Simulation summary

Q: What does HSE06 on r2SCAN geometries give for an In atom (bonded to 6 O; 3.89 Å from the defect) at an O vacancy (charge 0; the missing O was bonded to 2 In and 1 Ga; nearest metals In at 1.7 Å, In at 2.1 Å, Ga at 2.4 Å, Ga at 3.1 Å and Ga at 3.4 Å) in amorphous InGaZnO4 (cooled at 270 K/ps) (remark: such values missed their lab check, which had only other elements; a learned potential made the glass; the structure isn't a minimum in HSE06)?
A: The ¹¹⁵In NMR quadrupolar coupling parameter C_Q is -221 MHz.